DFT results

When the Ni-Cu compound Ni$_{7}$Cu$_{2}$ [P$\bar{3}$1m] is calculated with r2SCAN, the total magnetic moment per atom is 0.50 μB/atom. We ran r²SCAN+rVV10 on the silver gallium telluride Ag$_{2}$GaTe$_{3}$ [Imm2] and found that its total magnetic moment per atom is 0.00 μB/atom.